an O vacancy in amorphous In-Zn oxide (In:Zn = 5:1), 174-atom sample no. 3 / HISS + transition-state theory with r2SCAN prefactors (remark: a learned potential made the glass; not checked against measurements; corrected for the glass's own relaxation) / activation energy of the defect diffusion coefficient, charge +2, 100–400 °C: 1.62 eV / log10 of the diffusion prefactor in cm²/s (charge +2, 100 to 400 °C): -0.1
hydrogen interstitial defect in amorphous In-Ga-Zn oxide of metal composition In:Ga:Zn = 5:1:6, number of atoms: 162, sample index: 7 / HSE06 (relaxed in HSE06) + transition-state theory with r2SCAN prefactors (remark: a learned potential made the glass; the activation energy is too high, to judge by measurements) / activation energy of the defect diffusion coefficient, charge +1, 100–400 °C: 1.10 eV / log10 of the diffusion prefactor in cm²/s (charge +1, 100 to 400 °C): -1.5
hydrogen interstitial defect in amorphous In-Ga-Zn oxide of metal composition In:Ga:Zn = 4:1:1, number of atoms: 174, sample index: 7 / DD-PBE0 + transition-state theory with r2SCAN prefactors (remark: a learned potential made the glass; the activation energy is too high, to judge by measurements; corrected for the glass's own relaxation) / activation energy of the defect diffusion coefficient, charge +1, 100–400 °C: 1.06 eV / log10 of the diffusion prefactor in cm²/s (charge +1, 100 to 400 °C): -1.3
hydrogen interstitial defect in amorphous In-Ga-Zn oxide of metal composition In:Ga:Zn = 1:3:6, number of atoms: 154, sample index: 3 / DD-PBE0 + transition-state theory with r2SCAN prefactors (remark: a learned potential made the glass; the activation energy is too high, to judge by measurements) / activation energy of the defect diffusion coefficient, charge +1, 100–400 °C: 1.18 eV / log10 of the diffusion prefactor in cm²/s (charge +1, 100 to 400 °C): -1.9
an O vacancy in amorphous Ga2O3, 180-atom sample no. 3 / HISS + transition-state theory with r2SCAN prefactors (remark: a learned potential made the glass; not checked against measurements) / activation energy of the defect diffusion coefficient, charge +2, 100–400 °C: 1.76 eV / log10 of the diffusion prefactor in cm²/s (charge +2, 100 to 400 °C): -2.0
oxygen vacancy (V_O) in a-InGaZnO₄, number of atoms: 168, sample index: 8 / r2SCAN + transition-state theory (remark: a learned potential made the glass; not checked against measurements; corrected for the glass's own relaxation; a lower path may be missing) / activation energy of the defect diffusion coefficient, charge +2, 100–400 °C: 1.26 eV / log10 of the diffusion prefactor in cm²/s (charge +2, 100 to 400 °C): -1.8
O vacancy in amorphous In–Zn–O with a cation ratio In:Zn of 1:1, number of atoms: 162, sample index: 2 / HSE06 (relaxed in HSE06) + transition-state theory with r2SCAN prefactors (remark: a learned potential made the glass; not checked against measurements) / activation energy of the defect diffusion coefficient, charge +2, 100–400 °C: 1.28 eV / log10 of the diffusion prefactor in cm²/s (charge +2, 100 to 400 °C): -2.3
a-In-Ga-O (In:Ga = 1:1) containing an H_i defect, number of atoms: 180, sample index: 2 / HSE06 (relaxed in HSE06) + transition-state theory with r2SCAN prefactors (remark: a learned potential made the glass; the activation energy is too high, to judge by measurements; the highest saddle's energy is only estimated) / activation energy of the defect diffusion coefficient, charge +1, 100–400 °C: 1.31 eV / log10 of the diffusion prefactor in cm²/s (charge +1, 100 to 400 °C): -1.0
an O vacancy in amorphous In-Ga-Zn oxide (In:Ga:Zn = 2:3:1), 174-atom sample no. 7 / HSE06 + transition-state theory with r2SCAN prefactors (remark: a learned potential made the glass; not checked against measurements; a lower path may be missing) / activation energy of the defect diffusion coefficient, charge +2, 100–400 °C: 1.79 eV / log10 of the diffusion prefactor in cm²/s (charge +2, 100 to 400 °C): -0.3
O vacancy in amorphous In–Ga–O with a cation ratio In:Ga of 2:1, number of atoms: 180, sample index: 8 / DD-PBE0 + transition-state theory with r2SCAN prefactors (remark: a learned potential made the glass; not checked against measurements; the highest saddle's energy is only estimated) / activation energy of the defect diffusion coefficient, charge +2, 100–400 °C: 1.20 eV / log10 of the diffusion prefactor in cm²/s (charge +2, 100 to 400 °C): -1.5
interstitial H in amorphous In-Ga-Zn oxide (In:Ga:Zn = 1:4:1), 174-atom sample no. 4 / HISS + transition-state theory with r2SCAN prefactors (remark: a learned potential made the glass; the activation energy is too high, to judge by measurements) / activation energy of the defect diffusion coefficient, charge +1, 100–400 °C: 1.62 eV / log10 of the diffusion prefactor in cm²/s (charge +1, 100 to 400 °C): -2.5
O vacancy in amorphous In–Zn–O with a cation ratio In:Zn of 1:5, number of atoms: 150, sample index: 5 / HSE06 + transition-state theory with r2SCAN prefactors (remark: a learned potential made the glass; not checked against measurements; the highest saddle's energy is only estimated) / activation energy of the defect diffusion coefficient, charge +2, 100–400 °C: 1.35 eV / log10 of the diffusion prefactor in cm²/s (charge +2, 100 to 400 °C): -0.5
a-In-Zn-O (In:Zn = 1:3) containing an H_i defect, sample-averaged value / HSE06 + transition-state theory with r2SCAN prefactors (remark: a learned potential made the glass; the activation energy is too high, to judge by measurements) / activation energy of the defect diffusion coefficient, charge +1, 100–400 °C: 1.33 eV
hydrogen interstitial defect in amorphous In-Ga-Zn oxide of metal composition In:Ga:Zn = 2:1:2, number of atoms: 161, sample index: 3 / HSE06 + transition-state theory with r2SCAN prefactors (remark: a learned potential made the glass; the activation energy is too high, to judge by measurements) / activation energy of the defect diffusion coefficient, charge +1, 100–400 °C: 0.99 eV / log10 of the diffusion prefactor in cm²/s (charge +1, 100 to 400 °C): -2.5
oxygen vacancy in amorphous In–Ga–Zn–O (In:Ga:Zn = 1:1:2), number of atoms: 162, sample index: 4 / r2SCAN + transition-state theory (remark: a learned potential made the glass; not checked against measurements; corrected for the glass's own relaxation) / activation energy of the defect diffusion coefficient, charge +2, 100–400 °C: 1.00 eV / log10 of the diffusion prefactor in cm²/s (charge +2, 100 to 400 °C): -2.0
oxygen vacancy in amorphous In–Ga–Zn–O (In:Ga:Zn = 1:2:1), sample-averaged value / HSE06 + transition-state theory with r2SCAN prefactors (remark: a learned potential made the glass; not checked against measurements) / activation energy of the defect diffusion coefficient, charge +2, 100–400 °C: 1.52 eV
a-In-Ga-O (In:Ga = 1:5) containing an H_i defect, number of atoms: 180, sample index: 2 / DD-PBE0 + transition-state theory with r2SCAN prefactors (remark: a learned potential made the glass; the activation energy is too high, to judge by measurements) / activation energy of the defect diffusion coefficient, charge +1, 100–400 °C: 1.21 eV / log10 of the diffusion prefactor in cm²/s (charge +1, 100 to 400 °C): -2.6
O vacancy in amorphous In–Zn–O with a cation ratio In:Zn of 1:2, number of atoms: 156, sample index: 6 / r2SCAN + transition-state theory (remark: a learned potential made the glass; not checked against measurements) / activation energy of the defect diffusion coefficient, charge +2, 100–400 °C: 1.06 eV / log10 of the diffusion prefactor in cm²/s (charge +2, 100 to 400 °C): -2.3
a-Ga-Zn-O (Ga:Zn = 2:1) containing an H_i defect, number of atoms: 168, sample index: 3 / HSE06 (relaxed in HSE06) + transition-state theory with r2SCAN prefactors (remark: a learned potential made the glass; the activation energy is too high, to judge by measurements) / activation energy of the defect diffusion coefficient, charge +1, 100–400 °C: 1.28 eV / log10 of the diffusion prefactor in cm²/s (charge +1, 100 to 400 °C): -1.7
hydrogen interstitial defect in amorphous In-Ga-Zn oxide of metal composition In:Ga:Zn = 4:2:3, sample-averaged value / r2SCAN + transition-state theory (remark: a learned potential made the glass; the activation energy is too high, to judge by measurements) / activation energy of the defect diffusion coefficient, charge +1, 100–400 °C: 1.40 eV
an O vacancy in amorphous In-Ga oxide (In:Ga = 1:2), 180-atom sample no. 8 / DD-PBE0 + transition-state theory with r2SCAN prefactors (remark: a learned potential made the glass; not checked against measurements; corrected for the glass's own relaxation; a lower path may be missing) / activation energy of the defect diffusion coefficient, charge +2, 100–400 °C: 2.08 eV / log10 of the diffusion prefactor in cm²/s (charge +2, 100 to 400 °C): -0.3
hydrogen interstitial defect in amorphous In-Ga-Zn oxide of metal composition In:Ga:Zn = 3:1:2, number of atoms: 168, sample index: 3 / HSE06 (relaxed in HSE06) + transition-state theory with r2SCAN prefactors (remark: a learned potential made the glass; the activation energy is too high, to judge by measurements; corrected for the glass's own relaxation) / activation energy of the defect diffusion coefficient, charge +1, 100–400 °C: 1.27 eV / log10 of the diffusion prefactor in cm²/s (charge +1, 100 to 400 °C): -1.8
hydrogen interstitial defect in amorphous In-Ga-Zn oxide of metal composition In:Ga:Zn = 2:1:3, number of atoms: 162, sample index: 1 / r2SCAN + transition-state theory (remark: a learned potential made the glass; the activation energy is too high, to judge by measurements) / activation energy of the defect diffusion coefficient, charge +1, 100–400 °C: 1.34 eV / log10 of the diffusion prefactor in cm²/s (charge +1, 100 to 400 °C): -1.7
hydrogen interstitial defect in amorphous In-Ga-Zn oxide of metal composition In:Ga:Zn = 3:1:1, sample-averaged value / HSE06 + transition-state theory with r2SCAN prefactors (remark: a learned potential made the glass; the activation energy is too high, to judge by measurements) / activation energy of the defect diffusion coefficient, charge +1, 100–400 °C: 1.28 eV
an O vacancy in amorphous In-Ga oxide (In:Ga = 3:1), 180-atom sample no. 5 / HISS + transition-state theory with r2SCAN prefactors (remark: a learned potential made the glass; not checked against measurements; corrected for the glass's own relaxation) / activation energy of the defect diffusion coefficient, charge +2, 100–400 °C: 1.91 eV / log10 of the diffusion prefactor in cm²/s (charge +2, 100 to 400 °C): 0.0
O vacancy in amorphous Ga–Zn–O with a cation ratio Ga:Zn of 1:2, number of atoms: 156, sample index: 3 / r2SCAN + transition-state theory (remark: a learned potential made the glass; not checked against measurements; corrected for the glass's own relaxation) / activation energy of the defect diffusion coefficient, charge +2, 100–400 °C: 1.21 eV / log10 of the diffusion prefactor in cm²/s (charge +2, 100 to 400 °C): -1.4
oxygen vacancy in amorphous In–Ga–Zn–O (In:Ga:Zn = 10:1:1), number of atoms: 177, sample index: 4 / HSE06 + transition-state theory with r2SCAN prefactors (remark: a learned potential made the glass; not checked against measurements; a lower path may be missing) / activation energy of the defect diffusion coefficient, charge +2, 100–400 °C: 1.21 eV / log10 of the diffusion prefactor in cm²/s (charge +2, 100 to 400 °C): -2.0
H_i in a-In₂O₃, sample-averaged value / DD-PBE0 + transition-state theory with r2SCAN prefactors (remark: a learned potential made the glass; the activation energy is too high, to judge by measurements) / activation energy of the defect diffusion coefficient, charge +1, 100–400 °C: 1.25 eV
hydrogen interstitial defect in amorphous In-Ga-Zn oxide of metal composition In:Ga:Zn = 5:1:3, number of atoms: 168, sample index: 4 / HSE06 + transition-state theory with r2SCAN prefactors (remark: a learned potential made the glass; the activation energy is too high, to judge by measurements) / activation energy of the defect diffusion coefficient, charge +1, 100–400 °C: 1.30 eV / log10 of the diffusion prefactor in cm²/s (charge +1, 100 to 400 °C): -2.2
an O vacancy in amorphous In-Ga-Zn oxide (In:Ga:Zn = 2:1:1), 171-atom sample no. 5 / DD-PBE0 + transition-state theory with r2SCAN prefactors (remark: a learned potential made the glass; not checked against measurements) / activation energy of the defect diffusion coefficient, charge +2, 100–400 °C: 1.50 eV / log10 of the diffusion prefactor in cm²/s (charge +2, 100 to 400 °C): -1.4
O vacancy in amorphous In–Zn–O with a cation ratio In:Zn of 2:1, number of atoms: 168, sample index: 4 / r2SCAN + transition-state theory (remark: a learned potential made the glass; not checked against measurements) / activation energy of the defect diffusion coefficient, charge +2, 100–400 °C: 1.17 eV / log10 of the diffusion prefactor in cm²/s (charge +2, 100 to 400 °C): -1.0
a-Ga-Zn-O (Ga:Zn = 5:1) containing an H_i defect, number of atoms: 174, sample index: 2 / DD-PBE0 + transition-state theory with r2SCAN prefactors (remark: a learned potential made the glass; the activation energy is too high, to judge by measurements) / activation energy of the defect diffusion coefficient, charge +1, 100–400 °C: 0.87 eV / log10 of the diffusion prefactor in cm²/s (charge +1, 100 to 400 °C): -2.6